First-principles data

Formula, Symmetry, Case, Method, Result
bixbyite In₂O₃, -, "arsenic-for-oxygen substitution, q = +1, As displaced from the lattice site after relaxation", r²SCAN, "minimum arsenic–oxygen separation within the combined coordination environment of As and its starting site 1.88 Å; longitudinal spring constant between arsenic and its nearest oxygen atom among the neighbors of its relaxed and initial positions 13.2 eV/Å²; minimum arsenic–indium separation within the combined coordination environment of As and its starting site 2.40 Å; longitudinal spring constant between arsenic and its nearest indium atom among the neighbors of its relaxed and initial positions 13.5 eV/Å²; length of each of the 2nd through 3rd shortest As–In contacts, counting neighbors of As and of its unrelaxed position 2.59 Å; As–In stretching force constant for the 2nd to 3rd nearest In atoms among the neighbors of As and of its initial site 7.2 eV/Å²"
baddeleyite (ZrO₂), -, "arsenic-for-zirconium substitution, q = -1", r²SCAN, As–O distance to the 2 nearest O neighbors 1.83 Å; As–O stretching force constant for the 2 nearest O neighbors 10.4 eV/Å²; interatomic distance r(As–O) to the 3rd closest O atom 1.87 Å; As–O bond-stretching force constant k (3rd closest O atom) 8.9 eV/Å²; As–O distance (4th nearest O atom) 2.58 Å; k_stretch(As–O) for the 4th nearest O -0.9 eV/Å²
α-Al₂O₃, "R3̄c, rhombohedral", "arsenic-for-aluminum substitution, charge-neutral", HSE06, As–O distance to the 3 nearest O neighbors 2.01 Å; As–O stretching force constant for the 3 nearest O neighbors 3.1 eV/Å²; interatomic distance r between As and its 4th–6th closest O atoms 2.13 Å; As–O stretching force constant for the 4th to 6th nearest O atoms 1.1 eV/Å²
α-Ga₂O₃, "R3̄c, rhombohedral", "arsenic-for-gallium substitution, charge-neutral", HSE06, nearest-neighbor As–O distance 1.97 Å; bond-stretching force constant k between As and its nearest O neighbor 2.9 eV/Å²; distance between As and its 2nd closest neighboring O atom 2.01 Å; As–O stretching force constant for the 2nd nearest O atom 1.9 eV/Å²; interatomic distance r(As–O) to the 3rd closest O atom 2.04 Å; As–O bond-stretching force constant k (3rd closest O atom) 1.6 eV/Å²
monoclinic HfO₂, "P2₁/c, monoclinic", "arsenic-for-hafnium substitution, q = -1", r²SCAN, As–O distance (5th nearest O atom) 2.57 Å; k_stretch(As–O) for the 5th nearest O -1.1 eV/Å²; As–O distance (6th nearest O atom) 2.57 Å; k_stretch(As–O) for the 6th nearest O -0.9 eV/Å²; As–O distance (7th nearest O atom) 2.67 Å; k_stretch(As–O) for the 7th nearest O -0.8 eV/Å²
magnesium oxide MgO, "Fm3̄m, cubic", "arsenic-for-magnesium substitution, q = +1", r²SCAN, As–O distance to the 6 nearest O neighbors 2.14 Å; As–O stretching force constant for the 6 nearest O neighbors 0.8 eV/Å²
zinc indium gallium oxide ZnInGaO₄, "R3m, rhombohedral", "arsenic-for-gallium substitution, ordered host, defect in charge state +2", r²SCAN, As–O distance to the 3 nearest O neighbors 1.77 Å; As–O stretching force constant for the 3 nearest O neighbors 15.6 eV/Å²; As–O distance (4th nearest O atom) 1.83 Å; k_stretch(As–O) for the 4th nearest O 8.6 eV/Å²; As–O distance (5th nearest O atom) 1.85 Å; k_stretch(As–O) for the 5th nearest O 7.5 eV/Å²